| Crystal | Symmetry | Case | Method | Remark | Result |
|---|---|---|---|---|---|
| IrAl | Pm3̄m | Hf diffusion by exchange with a vacancy, starting from Hf_Ir + V_Ir, lowest-energy pair with Hf moved to the Al site | RPBE on r2SCAN geometries | not checked against measurements; an upper bound; activation energies built on it missed their lab check | activation energy for migration in three dimensions 3.85 eV; energy of the highest solute–vacancy exchange transition state above the lowest-energy solute–vacancy pair 1.83 eV |
| TaN | P6̄2m | K diffusion by exchange with a vacancy, substituting for Ta, as a complex with a vacant Ta site | RPBE on r2SCAN geometries | not checked against measurements; activation energies built on it missed their lab check | migration energy in the (001) plane 4.91 eV; upper-bound activation energy for migration in three dimensions 6.13 eV; energy of the highest solute–vacancy exchange transition state above the lowest-energy solute–vacancy pair 1.50 eV |
| Mo2C | Pbcn | Ca migration by the vacancy mechanism, on Mo's site, paired with a vacancy of Mo, axes a < c < b | PBEsol on r2SCAN geometries | not checked against measurements; activation energies built on it missed their lab check | migration energy along [001] 3.81 eV; upper limit of the migration energy within the (010) plane 3.86 eV; upper-bound activation energy for migration in three dimensions 3.98 eV; energy of the highest solute–vacancy exchange transition state above the lowest-energy solute–vacancy pair 2.81 eV |
| diffusion of the Si self-interstitial along the coincidence interface of B20 CoSi(001) with TiN(001) | - | 4:9 surface unit cells, twist angle 0°, in-plane strain in TiN of -2.4% and -2.4% | DFT (PBEsol) | the same calculation in r2SCAN missed its lab check; an idealized interface; not relaxed in its magnetic state; the interface was relaxed in a higher electronic state | migration energy along [100] 2.16 eV; migration energy along [010] 1.55 eV |
| diffusion of the Cu self-interstitial in bulk θ-CuAl2 | - | - | DFT (PBEsol) | the same calculation in r2SCAN missed its lab check | energy barrier for migration 0.68 eV |
| V₂N | P3̄1m | interstitial Pd diffusion | optB86b-vdW on r2SCAN geometries | not checked against measurements | migration energy in the (001) plane 1.71 eV; activation energy for migration in three dimensions 3.02 eV; solution energy at the highest saddle point, relative to bulk Pd 6.68 eV |
| HfN | Fm-3m | Bi migration by the vacancy mechanism, on N's site, paired with a vacancy of N | optB86b-vdW on r2SCAN geometries | not checked against measurements; activation energies built on it missed their lab check | activation energy for migration in three dimensions 3.19 eV; energy of the highest solute–vacancy exchange transition state above the lowest-energy solute–vacancy pair 3.00 eV |
| ZrC | Fm3̄m | Ag diffusion by exchange with a vacancy, substituting for C, as a complex with a vacant C site | PBEsol on r2SCAN geometries | not checked against measurements; activation energies built on it missed their lab check | activation energy for migration in three dimensions 3.25 eV; energy of the highest solute–vacancy exchange transition state above the lowest-energy solute–vacancy pair 2.03 eV |